Calculated properties

According to a mean-field microkinetic model on r²SCAN+rVV10//rev-vdW-DF2 (worse than guessing on published processes), three-step thermal ALD of CoAl from successive exposures of Al/Co-terminated CoAl(110) to (η⁵-C5H5)Co(CO)2, Al(CH3)3 and H2 (doses: 10 Pa for 2 s then 100 Pa for 10 s then 100 Pa for 10 s, with 5 s purges) (remark: this model missed its lab check; the model has no sink for the precursor's carbon, so any that stays limits growth; the slab's lower magnetic state isn't used; no growth of CoAl, with solid Al4C3 favoured; that may be false, as this functional puts deposition too far uphill; not yet steady) has a net Al gain per ALD cycle at a substrate temperature of 200 °C of 0.026 atoms/nm² and a net Co gain per ALD cycle at a substrate temperature of 200 °C of 0.0096 atoms/nm².